Compound; Space group; System; Functional; Remark; Result
trigonal Ge2Al2O5; P-3m1; -; LDA; doubtful: it includes the strain energy of another functional's geometry; energy of formation -2.0 eV/atom
monoclinic CoTiNi2Ge4; Pm; +3% equibiaxial strain in (100); PBEsol; -; "density of states within about 0.2 eV of the Fermi level 0.508 states/eV per atom; energy relative to the unstrained cell 5.722 meV/atom; mean in-plane stress, positive in tension 2.112 GPa"
tetragonal RuCoB2; I-4m2; -; PBEsol; -; density of states within about 0.2 eV of the Fermi level 0.506 states/eV per atom
orthorhombic Sn2SSe; Pmn2_1; +2% biaxial strain parallel to (010), zero out-of-plane strain; rev-vdW-DF2; -; calculated band gap 0.8 eV
tetragonal Sr2ScNbO6; P4/mmm; -; PBE; -; lowest optical phonon at the zone centre (negative if imaginary) -180.8 cm⁻¹
B8N7P; Pm; +0.8% uniaxial strain along [010]; PBEsol; -; calculated band gap 0.4 eV
rhombohedral Mg2TiHfO6; R3; -; MACE-MPA-0 (machine-learned potential); -; bulk modulus 150 GPa
K2TaAsO6; Fm-3m; -; HSE06; -; calculated smallest direct gap 3.726 eV